Compound; Space group; Theory; Permittivity at 633 nm (ε1); Permittivity at 633 nm (ε2)
cubic barium gold silicide (BaAuSi); P2_13, no. 198; DFT-r2SCAN; 5.8; 13
cubic scandium iridium oxide (Sc3IrO); Pm-3m, no. 221; DFT-r2SCAN; 0.47; 13
SrPt2Zn9; I41/amd; DFT-r2SCAN; -12; 20
DyNi4B; P6/mmm; DFT-r2SCAN; -5.9; 27
trigonal P2 Sc3 Te1; P-3m1, no. 164; DFT-r2SCAN; 7.3; 7.1
tetragonal SrY3Ag4 intermetallic; P4/mmm, no. 123; DFT-r2SCAN; -2.5; 5.2
TiP; P63/mmc; DFT-r2SCAN; -1.2; 18
orthorhombic LaYPtAu intermetallic; Amm2, no. 38; DFT-r2SCAN; -2.7; 9.8